Simulation summary

* HfTi3CN3 [P4/mmm, #123]: GFN1-xTB (tight binding) V/N 9.7 Å³ per atom
* CuPN2 [I-42d, #122]: GLLB-SC calculated Eg 3.89 eV
* hexagonal zinc metatitanate, under uniaxial strain of -0.5% in the [0001] direction: HSE mean transverse strain ε_trans 0.099 %
* In7Ag2LaCa2 [R-3m, #166]: rVV10 density of electronic states g(E) within roughly 0.4 eV on either side of the Fermi level 0.458 states/eV per atom
* InIrF6 [R-3m, #166]: GGA-PBEsol calculated Eg 1.76 eV
* MgPb5SeTe5 [P3m1, #156]: LAK CBM effective mass 0.33 m_0
* silane [I-43m, #217], at a pressure of 1 GPa: HSE06+D3 CBM effective mass 0.82 m_0
* Bi3Ag4SbO4S4 [I4mm, #107]: MS2 (remark: doubtful: it includes the strain energy of another functional's geometry) formation energy -0.65 eV atom⁻¹
* SnInAg [C2/m, #12]: HSE (remark: doubtful: it relaxed to a cell whose proportions differ from the given one's by over 8%) V/N 25.0 Å³ per atom
* B2PAs [R3m, #160], (10-10) plane strained biaxially by +2.4%: MACE-MPA-0 (machine-learned potential) V/N 13.2 Å³ per atom
* TiV2Mn [Fm-3m]: HISS calculated Eg 0.00 eV
* lithium cyanamide [I4/mmm, #139]: GGA-PBEsol minimum optical phonon frequency ω_min at the Γ point (imaginary modes negative) 287.6 cm-1, average high-frequency dielectric constant 2.760, long-wavelength refractive index n∞ averaged over polarisation directions 1.661, Δn (ne − no) 0.453